Calculated properties

Calculations on Y2BiFeO7 (space group Imma) with r2SCAN with spin–orbit coupling yield a magnetic anisotropy constant K of 0.13 MJ/m³ and a magnetic anisotropy energy (MAE) of 0.11 meV per magnetic atom.
With r2SCAN with spin–orbit coupling, we obtain for Be4Te3Se (space group P-4m2) an intrinsic charge-carrier density (ni, 900 K) of 1.3e+14 cm⁻³.
With r2SCAN with spin–orbit coupling, we obtain for Al₉Fe₂Ca (space group P6/mmm) a Fe orbital magnetic moment (spin quantization axis along c) of 0.015 μ_B and an iron orbital moment m_orb for S ∥ a of 0.029 μ_B.
Calculations on hole-type charge carriers in SrBaOTe (space group P4/nmm) with HSE06 with spin–orbit coupling yield a Seebeck coefficient S at T = 300 K and doping concentration 1e+18 cm⁻³ of 557 uV/K, a Seebeck coefficient S at T = 300 K and doping concentration 1e+19 cm⁻³ of 360 uV/K, a Seebeck coefficient S at T = 300 K and doping concentration 1e+20 cm⁻³ of 176 uV/K and a Seebeck coefficient S at T = 300 K and doping concentration 1e+21 cm⁻³ of 56 uV/K.
With DFT (r2SCAN), we obtain for GaCuIrBa (space group R3m) an iridium electric field gradient (Vzz) of 28.6 ×10²¹ V/m² and an asymmetry parameter η of the Ir EFG tensor of 0.00.
With HSE06 with spin–orbit coupling, we obtain for CB electrons in SnAs₄Te₇ (space group P3̄m1) a Seebeck coefficient S at T = 600 K and doping concentration 1e+18 cm⁻³ of 16 uV/K, a Seebeck coefficient S at T = 600 K and doping concentration 1e+20 cm⁻³ of -135 uV/K and a Seebeck coefficient S at T = 600 K and doping concentration 1e+21 cm⁻³ of -86 uV/K.
Calculations on BiHg₂K₂ (space group Immm) with r2SCAN+rVV10 yield a mercury electric field gradient (Vzz) of 38.7 ×10²¹ V/m² and an asymmetry parameter η of the Hg EFG tensor of 0.20.
With DFT (r2SCAN), we obtain for AuPd₁₄Mg (space group Amm2) an Au NQCC (absolute value) of 166 MHz and a frequency of the uppermost Au NQR line of 83.6 MHz.
With r2SCAN with HSE06 band edges, we obtain for a Zn self-interstitial (Znᵢ) in ZnBaP₂O₇ (space group P1̄) (in the growth regime where the defect forms most readily) (remark: further charges may be stable) a defect formation energy ΔHD,q (q = +1, EF = EV) of -0.08 eV.
With DFT (r2SCAN), we obtain for Pb₄AuCa₅ (space group P4/mmm) a gold electric field gradient (Vzz) of 10.3 ×10²¹ V/m², an asymmetry parameter η of the Au EFG tensor of 0.00, an Au NQCC (absolute value) of 136 MHz and a frequency of the uppermost Au NQR line of 68.0 MHz.
Calculations on AuPt₉Cr₂ (space group P4/mmm) with r2SCAN with spin–orbit coupling yield a magnetic anisotropy constant K of -1.68 MJ/m³ and a magnetic anisotropy energy (MAE) of -0.95 meV per magnetic atom.
With r2SCAN+rVV10, we obtain for chalcopyrite CuInTe₂(001)/zinc-blende AlSb(100), fit 2 a work of separation of 1.60 J/m2.
Calculations on RhLa₂Ba (space group R3m) with DFT (r2SCAN) yield a volume of 40.1 Å³/atom.
With r2SCAN+rVV10, we obtain for HgPb₄Se₅ (space group I4/mmm) a mercury electric field gradient (Vzz) of -14.8 ×10²¹ V/m², an asymmetry parameter η of the Hg EFG tensor of 0.00, a Hg NQCC (absolute value) of 139 MHz and a frequency of the uppermost Hg NQR line of 69.3 MHz.
Calculations on Y2GaGe (space group P21/m) with DFT (r2SCAN) yield a volume of 23.2 Å³/atom.
Calculations on LaZnGe (space group I41md) with DFT (r2SCAN) yield a calculated E_gap of 0.00 eV.
Calculations on NiCr₅V₆ (space group Immm) with r2SCAN with spin–orbit coupling yield a μ_orb of Ni (spins ∥ b) of 0.011 μ_B and a Ni orbital magnetic moment (spin quantization axis along c) of 0.016 μ_B.
Calculations on Y2MgIrO6 (space group R3) with DFT (r2SCAN) yield an iridium electric field gradient (Vzz) of -29.6 ×10²¹ V/m² and an asymmetry parameter η of the Ir EFG tensor of 0.12.
Calculations on H at an interstitial site (Hᵢ) in Be₂GeSiAs₄ (space group I4̄) with hybrid DFT (HSE06) yield an E(+1/−1) - E_VBM of 0.77 eV and an E_CBM - E(+1/−1) of 0.49 eV.
With DFT (r2SCAN), we obtain for CuNiSr₆ (space group P3̄1c) a Cu NQCC (absolute value) of 3.76 MHz and a frequency of the uppermost Cu NQR line of 1.88 MHz.
With DFT (r2SCAN), we obtain for TaN on InGaP2(110) a γ_int of 0.93 J/m2.
With DFT (r2SCAN), we obtain for Au₂AgPtSc₄ (space group R3̄m) an Au NQCC (absolute value) of 34.6 MHz and a frequency of the uppermost Au NQR line of 17.3 MHz.
With DFT (r2SCAN), we obtain for Pt₂PdCoLa₈ (space group P2/m) a platinum electric field gradient (Vzz) of -30.9 ×10²¹ V/m² and an asymmetry parameter η of the Pt EFG tensor of 0.80.
With r2SCAN+rVV10, we obtain for PuLiRbS₃ (space group Cmcm) a calculated band gap with SOC of 0.41 eV.